DFT results

r2SCAN+rVV10 run on orthorhombic NH₄PO₂F₂ (Pnma, #62) finished: calculated band gap = 6.1 eV
HSE06 run on SbTeBr (P3m1) finished: calculated band gap = 1.3 eV
HSE06 run on monoclinic FrLiCdO₂ (C2/m, #12) finished: calculated band gap = 2.5 eV
HSE06 run on monoclinic Cu₂GaTe₂S (Cc, #9) finished: calculated band gap = 0.0 eV